We ran PET-OMAD-S+D3(BJ) (machine-learned potential) on a (100)-oriented surface of Li3PSe4 (lithium tetraselenophosphate) (I-42m) (8.9 Å film) and found that its surface energy γ is 0.66 J m⁻².

When a (100)-oriented surface of MgCoO2 (Pmn21) (9.8 Å film) is calculated with r2SCAN (remark: not the ground state; doubtful: it includes the strain energy of another functional's geometry), the surface energy γ is 1.33 J m⁻².